Crystal & Theory & Remark & Reaction energy (each species adsorbed separately) [eV] \\
\hline
reaction MoF* + H* → Mo* + HF* on Mo/N-terminated β-Mo2N(001) & RPBE//rev-vdW-DF2 & this method puts whole depositions too far uphill & 2.19 \\